DFT results

r²SCAN with HSE06 band edges run on aluminum arsenide (AlAs), Ni_Al (remark: this method missed its lab check on levels) finished: zero-phonon line (ZPL) for electron capture at q = 0 = 1.22 eV, dFC (electron capture, initial charge state 0) = 0.21 eV, average phonon energy ⟨ħω⟩ for electron trapping at a defect of charge 0 = 34 meV, lower bound on the Huang–Rhys factor S for electron capture in charge state 0 = 6.2, classical activation energy for non-radiative electron capture by a centre of charge 0 = 1.19 eV, luminescence band width at 300 K for capture of an electron by the defect with charge 0 = 0.26 eV
DD-RSH-CAM run on rhombohedral molybdenum disulphide, Ge_Mo finished: zero-phonon line (ZPL) for electron capture at q = -1 = 0.73 eV, dFC (electron capture, initial charge state -1) = 0.03 eV, free-to-bound emission peak (radiative electron capture, initial q = -1) = 0.70 eV, luminescence band width at 300 K for capture of an electron by the defect with charge -1 = 0.10 eV
r²SCAN+rVV10 with HSE06 band edges run on wurtzite cadmium selenide, Ni_i (remark: a lower state may be missing; a charge may not be stable) finished: zero-phonon line (ZPL) for electron capture at q = +2 = 1.39 eV
DFT-HSE06 run on Pb2ZrTiO6 (R3m), interstitial Mo (remark: a lower state may be missing; this method missed its lab check on levels) finished: 0–0 transition energy for hole capture starting from charge state +3 = 1.97 eV, relaxation energy for hole capture in charge state +3 = 1.09 eV, emission maximum assuming radiative hole capture by a center of charge +3 = 0.89 eV, free-to-bound emission linewidth at 300 K (hole capture in charge state +3) = 0.69 eV
DD-RSH-CAM run on indium gallium zinc oxide (ZnInGaO4) (No. 160), Mg_Ga (remark: a lower state may be missing; this method missed its lab check on levels) finished: zero-phonon line (ZPL) for electron capture at q = 0 = 2.54 eV, dFC (electron capture, initial charge state 0) = 1.53 eV, average phonon energy ⟨ħω⟩ for electron trapping at a defect of charge 0 = 43 meV, lower bound on the Huang–Rhys factor S for electron capture in charge state 0 = 35.8, classical activation energy for non-radiative electron capture by a centre of charge 0 = 0.17 eV, free-to-bound emission peak (radiative electron capture, initial q = 0) = 1.02 eV
DD-RSH-CAM run on cristobalite-like GeSe2 (I-42d), In on Ge's site (remark: a lower state may be missing; a charge may not be stable; this method missed its lab check on levels) finished: zero-phonon line (ZPL) for electron capture at q = 0 = 2.40 eV, dFC (electron capture, initial charge state 0) = 0.31 eV, average phonon energy ⟨ħω⟩ for electron trapping at a defect of charge 0 = 22 meV, lower bound on the Huang–Rhys factor S for electron capture in charge state 0 = 13.7, classical activation energy for non-radiative electron capture by a centre of charge 0 = 3.55 eV, free-to-bound emission peak (radiative electron capture, initial q = 0) = 2.09 eV
r²SCAN+rVV10 with HSE06 band edges run on h-boron nitride (No. 194), Sn_B (remark: this method missed its lab check on levels) finished: zero-phonon line (ZPL) for electron capture at q = 0 = 2.79 eV, dFC (electron capture, initial charge state 0) = 0.86 eV, average phonon energy ⟨ħω⟩ for electron trapping at a defect of charge 0 = 75 meV, classical activation energy for non-radiative electron capture by a centre of charge 0 = 1.08 eV, luminescence band width at 300 K for capture of an electron by the defect with charge 0 = 0.63 eV
DFT-HSE06 run on beta-silicon nitride, Y_Si (remark: not checked against measurements) finished: zero-phonon line (ZPL) for electron capture at q = 0 = 5.01 eV, dFC (electron capture, initial charge state 0) = 2.03 eV, free-to-bound emission peak (radiative electron capture, initial q = 0) = 2.98 eV, luminescence band width at 300 K for capture of an electron by the defect with charge 0 = 0.92 eV
r²SCAN with HSE06 band edges run on α-aluminum oxide, Ar_i (remark: the carriers may be the host's own; a lower state may be missing; the guest may have taken a host atom's site) finished: zero-phonon line (ZPL) for electron capture at q = +2 = 5.48 eV, dFC (electron capture, initial charge state +2) = 5.68 eV
DD-RSH-CAM run on rutile TiO2 (P42/mnm), Ta on Ti's site (remark: this method missed its lab check on levels) finished: 0–0 transition energy for hole capture starting from charge state 0 = 3.40 eV, relaxation energy for hole capture in charge state 0 = 0.95 eV, average vibrational quantum for hole capture by a center of charge 0 = 84 meV, S (Huang–Rhys, lower bound) for h⁺ capture at q = 0 = 11.3, classical barrier for nonradiative hole capture in charge state 0 = 1.59 eV, emission maximum assuming radiative hole capture by a center of charge 0 = 2.46 eV
DD-RSH-CAM run on aluminum antimonide (AlSb), Ge_Al (remark: this method missed its lab check on levels) finished: 0–0 transition energy for hole capture starting from charge state 0 = 1.23 eV, relaxation energy for hole capture in charge state 0 = 0.15 eV, average vibrational quantum for hole capture by a center of charge 0 = 29 meV, S (Huang–Rhys, lower bound) for h⁺ capture at q = 0 = 5.2, classical barrier for nonradiative hole capture in charge state 0 = 1.92 eV, emission maximum assuming radiative hole capture by a center of charge 0 = 1.08 eV
DFT-HSE06 run on gallium(III) nitride (GaN), Cu_Ga (remark: this method missed its lab check on levels) finished: zero-phonon line (ZPL) for electron capture at q = 0 = 2.18 eV, dFC (electron capture, initial charge state 0) = 0.42 eV, average phonon energy ⟨ħω⟩ for electron trapping at a defect of charge 0 = 67 meV, lower bound on the Huang–Rhys factor S for electron capture in charge state 0 = 6.3, classical activation energy for non-radiative electron capture by a centre of charge 0 = 1.83 eV, free-to-bound emission peak (radiative electron capture, initial q = 0) = 1.75 eV
DFT-HSE06 run on hexagonal lanthana (No. 164), Ru_La finished: 0–0 transition energy for hole capture starting from charge state -1 = 3.07 eV, relaxation energy for hole capture in charge state -1 = 1.03 eV, average vibrational quantum for hole capture by a center of charge -1 = 56 meV, S (Huang–Rhys, lower bound) for h⁺ capture at q = -1 = 18.5, classical barrier for nonradiative hole capture in charge state -1 = 1.01 eV, emission maximum assuming radiative hole capture by a center of charge -1 = 2.04 eV
DFT-HSE06 run on InAl7N8 (Cm), interstitial P, an ordered alloy (remark: a lower state may be missing; this method missed its lab check on levels) finished: zero-phonon line (ZPL) for electron capture at q = +1 = 2.46 eV, dFC (electron capture, initial charge state +1) = 0.73 eV, average phonon energy ⟨ħω⟩ for electron trapping at a defect of charge +1 = 85 meV, lower bound on the Huang–Rhys factor S for electron capture in charge state +1 = 8.6, classical activation energy for non-radiative electron capture by a centre of charge +1 = 1.03 eV, free-to-bound emission peak (radiative electron capture, initial q = +1) = 1.73 eV
DFT-HSE06 run on α-quartz germania, B_Ge (remark: not checked against measurements) finished: zero-phonon line (ZPL) for electron capture at q = 0 = 3.72 eV, dFC (electron capture, initial charge state 0) = 2.25 eV, average phonon energy ⟨ħω⟩ for electron trapping at a defect of charge 0 = 50 meV, lower bound on the Huang–Rhys factor S for electron capture in charge state 0 = 45.3, classical activation energy for non-radiative electron capture by a centre of charge 0 = 0.24 eV, free-to-bound emission peak (radiative electron capture, initial q = 0) = 1.47 eV
r²SCAN with HSE06 band edges run on ferroelectric orthorhombic hafnia, Ru_i (remark: a lower state may be missing) finished: 0–0 transition energy for hole capture starting from charge state 0 = 3.55 eV, relaxation energy for hole capture in charge state 0 = 1.10 eV, average vibrational quantum for hole capture by a center of charge 0 = 56 meV, S (Huang–Rhys, lower bound) for h⁺ capture at q = 0 = 19.7, classical barrier for nonradiative hole capture in charge state 0 = 1.37 eV, free-to-bound emission linewidth at 300 K (hole capture in charge state 0) = 0.65 eV